Simulation summary

With HSE06, we obtain for cesium sodium yttrium chloride (space group Fm-3m) a calculated VBM–CBM gap of 6.51 eV. Calculations on Hf3GaC2 (space group P63/mmc) with r2SCAN yield a cell volume per atom of 15.0 Å^3/atom. Calculations on rock salt titanium carbide (type: zinc blende) with the relaxation of a second structure type (r2SCAN) yield a volume difference of the zinc-blende polymorph relative to the original structure of 29.6 % and a calculated Eg^KS(zinc-blende phase) − Eg^KS(initial phase) of 0.70 eV. With diffusion Monte Carlo on cohesion (with LDA's fixed nodes, against r2SCAN), we obtain for calcium nitride (space group Ia-3) a diffusion Monte Carlo correction to the cohesive energy of -0.27 eV per atom. Calculations on Co₃Ga₂ (space group P4/mmm) with r2SCAN yield a calculated density of 9.06 g/cm^3, a decomposition energy (negative if stable) of 19 meV atom⁻¹, an atomisation energy per atom of 4.10 eV per atom and a D(EF) of 0.51 per eV per atom. Calculations on the (100) surface of Ti₅CuSb₂ (space group I4/mcm) with r2SCAN yield an E_surf of 1.38 J/m2. Calculations on chalcopyrite zinc silicon phosphide with a learned potential, quasi-harmonic to first order, on a structure that the potential relaxed and DFT didn't yield a MLIP-predicted CLTE at T = 300 K, averaged over the three axes of 4.6 ppm/°C, an average linear CTE (300–1000 K, MLIP) of 5.6 ppm/°C, an average Grüneisen parameter at 300 K from a machine-learning potential of 0.72, a thermal pressure coefficient αK_T at 300 K (MLIP) of 1.30 MPa/K, an axial thermal expansivity along a at T = 300 K using a machine-learned force field of 5.7 ppm/°C and an αb (300 K, MLIP) of 5.7 ppm/°C. When ZnSiP2 (I-42d) is measured, the linear thermal expansion coefficient is 4.4 10⁻⁶/K (chalcopyrite, polycrystal, 298 K). Calculations on Gd₃InO₆ (space group R-3) with r2SCAN yield a modulus of rigidity (G) of 55 GPa and an elastic modulus of 147 GPa.